Computed values

Pb3Sn2SeTe4 in I4mm, #107, +2.4% uniaxial strain along [100], other dimensions held by HSE06 -> calculated Eg (direct) 0.627 eV, total energy per atom referenced to zero strain 4.448 meV per atom, uniaxial stress (tension positive) 1.750 GPa
MgZn5Se6 in P3m1 by PBE0 -> calculated Eg (direct) 3.221 eV
RbCdLaF6 in P312, #149 by HSE06 -> calculated Eg (direct) 7.152 eV
Zn2SnSiN4 in I-4 by DD-RSH-CAM+SOC -> calculated Eg (direct) 3.362 eV